Computed values

Compound; System; Method; Ge···Cl separation in the bond undergoing cleavage [Å]; Mayer bond order for the Ge-Cl bond being cleaved; H···O separation in the bond undergoing cleavage [Å]; Mayer bond order for the H-O bond being cleaved; Forming Ge–O bond length [Å]; Mayer bond order of the developing germanium–oxygen bond
the transition state of the gas-phase protolysis GeCl3OCH3 + CH3OH → GeCl2(OCH3)2 + HCl; singlet path; ωB97X-D3(BJ); 2.78; 0.39; 1.10; 0.59; 1.88; 0.71